When Zn3Sc2Si (space group #69) is calculated with HSE06, the formation enthalpy is -0.48 eV per atom.